Simulation summary

When Ta substituting for Cr in chromium aluminium carbide MAX phase (P6₃/mmc) (1-in-16 replacement) is calculated with TM (remark: doubtful), the DOS near EF (about ±0.4 eV) is 0.692 states/eV per atom, the spin polarization P close to the Fermi level is 9.35 %, the total magnetization of the cell is 9.411 μB and the max. atomic spin moment ms is 0.998 μB.
We ran r2SCAN on Pt substituting for Cu in Cu₃SbS₄ (P4̄3m) (1-in-12 replacement) and found that its DOS near EF (about ±0.4 eV) is 0.371 states/eV per atom.
When intermetallic Sc₃Rh (Pnma) is calculated with vdW-DF2, the DOS near EF (about ±0.4 eV) is 1.098 states/eV per atom.
When O substituting for N (next to 6 Ta) in Ta2Nb4C3N3 (P-3m1) (1 in 12) is calculated with PBEsol, the DOS near EF (about ±0.4 eV) is 0.343 states/eV per atom.
When a neutral Sn-on-Ru antisite defect in Ru₃Sn₂S₂ (ruthenium tin sulfide) (R3̄m) (28-atom simulation cell) is calculated with r2SCAN+SOC, the DOS near EF (about ±0.4 eV) is 0.573 states/eV per atom.
When As substituting for Sb in Cu5Sb (C2/m) (1 in 6) is calculated with r2SCAN, the DOS near EF (about ±0.4 eV) is 0.263 states/eV per atom.
When a neutral P monovacancy in tetragonal germanium monophosphide (32-atom simulation cell) is calculated with HSE06, the DOS near EF (about ±0.4 eV) is 0.220 states/eV per atom.
When a neutral La monovacancy in intermetallic SrLa₂Rh₉ (R3̄m) (36-atom simulation cell) is calculated with HSE06, the DOS near EF (about ±0.4 eV) is 0.711 states/eV per atom.
We ran SOGGA11 on Sc substituting for Ca in intermetallic CaAg₂In₂ (Fmmm) (1-in-6 replacement) and found that its DOS near EF (about ±0.4 eV) is 0.435 states/eV per atom.
When Pb substituting for Hf in Hf₆Zr₂N (hafnium zirconium nitride) (Fm3̄m) (1-in-24 replacement) is calculated with r2SCAN, the DOS near EF (about ±0.4 eV) is 0.997 states/eV per atom.
We ran r2SCAN-L on Y₂OI₂ (C2/m) and found that its DOS near EF (about ±0.4 eV) is 0.495 states/eV per atom.
When CsRbHg2 (P-1) is calculated with HSE06, the DOS near EF (about ±0.4 eV) is 0.563 states/eV per atom and the alloy formation enthalpy from the P1̄ parent compounds CsHg and RbHg is 2.709 meV atom⁻¹.